First-principles data

HSEsol predicts that an ordered CdSe0.5Te0.5(11-20) slab in P3m1 (4.5 Å thick film) has a calculated bandgap energy of 2.94 eV.